First-principles data

Task: estimate the r²SCAN result for polar orthorhombic (Pca21) HfO2 with Ce on 12.5% of the cation sites (stress-free, one quasi-random Hf28Ce4O64 cell, single domain, axis 1 the long one and 3 along the polarization as counted from fluorite) (remark: not checked against measurements).
Answer: stiffness tensor element c44 89 GPa, stiffness tensor element c55 81 GPa and stiffness tensor element c66 119 GPa

Q: What does HSE give for polar orthorhombic (Pca21) ZrO2 with V on 12.5% of the cation sites and compensating vacancies on 3.12% of the cation sites (stress-free, one quasi-random Zr27V4O64 cell, single domain, axis 1 the long one and 3 along the polarization as counted from fluorite) (remark: not checked against measurements; the polar phase is strongly distorted)?
A: The stiffness tensor element c44 is 62 GPa, the stiffness tensor element c55 is 31 GPa and the stiffness tensor element c66 is 65 GPa.

Task: estimate the DFT-LDA result for polar o-Hf0.5Zr0.5O2 with 6.25% of the cations replaced by Cr and 1.56% of the O sites left vacant as compensation (stress-free, one Hf15Zr15Cr2O63 SQS, monodomain, 1 = long axis, 3 = polarization direction with fluorite as the nonpolar reference) (remark: not checked against measurements).
Answer: stiffness tensor element c44 86 GPa, stiffness tensor element c55 82 GPa and stiffness tensor element c66 126 GPa

Task: estimate the r2SCAN+rVV10 result for polar orthorhombic (Pca21) ZrO2 with Ca on 3.12% of the cation sites and Nb on 6.25% of the cation sites (stress-free, one quasi-random Zr29Nb2CaO64 cell, single domain, axis 1 the long one and 3 along the polarization as counted from fluorite) (remark: not checked against measurements).
Answer: stiffness tensor element c44 85 GPa, stiffness tensor element c55 87 GPa and stiffness tensor element c66 123 GPa

Q: What does r²SCAN give for Gd/Ta co-substituted Pca2₁ Hf0.5Zr0.5O2 (Gd on 6.25% of cation sites, Ta on 6.25% of cation sites) (stress-free, one Hf14Zr14Gd2Ta2O64 SQS, monodomain, 1 = long axis, 3 = polarization direction with fluorite as the nonpolar reference) (remark: not checked against measurements)?
A: The stiffness tensor element c44 is 88 GPa, the stiffness tensor element c55 is 83 GPa and the stiffness tensor element c66 is 123 GPa.

Task: estimate the HSE result for Sc/W co-substituted Pca2₁ Hf0.5Zr0.5O2 (Sc on 6.25% of cation sites, W on 3.12% of cation sites) (stress-free, one Zr15Hf14Sc2WO64 SQS, monodomain, 1 = long axis, 3 = polarization direction with fluorite as the nonpolar reference) (remark: not checked against measurements).
Answer: stiffness tensor element c44 92 GPa, stiffness tensor element c55 81 GPa and stiffness tensor element c66 123 GPa

Q: What does DFT-LDA give for Si-substituted Pca2₁ ZrO2, 6.25% of cation sites ((001)-oriented film, ε = -3% (biaxial), one Zr30Si2O64 special quasirandom structure, monodomain, x1 along the long cell axis, x3 along P referenced to fluorite) (remark: not checked against measurements)?
A: The stiffness tensor element c44 is 86 GPa, the stiffness tensor element c55 is 99 GPa and the stiffness tensor element c66 is 139 GPa.

Q: What does r2SCAN+rVV10 give for Al/Nb co-substituted Pca2₁ HfO2 (Al on 6.25% of cation sites, Nb on 6.25% of cation sites) (stress-free, one Hf28Al2Nb2O64 SQS, monodomain, 1 = long axis, 3 = polarization direction with fluorite as the nonpolar reference) (remark: not checked against measurements)?
A: The stiffness tensor element c44 is 91 GPa, the stiffness tensor element c55 is 84 GPa and the stiffness tensor element c66 is 124 GPa.